Compound & Case & Method & Remark & (+1/-1) charge transition level above the VBM of In0.5Ga0.5As [eV] \\
\hline
V_As close to the interface of Al2O3 and As-terminated In0.5Ga0.5As(001) & at 3.8 Å into In0.5Ga0.5As off interface 1, the As-terminated In0.5Ga0.5As (001) upper face bordering Al2O3, with bonds to 2 Ga and 2 In & TASK & one site in one model; includes a wider rearrangement of the stack; not converged with the cell's size; the same calculation in HSE06 missed its lab check & 0.39 \\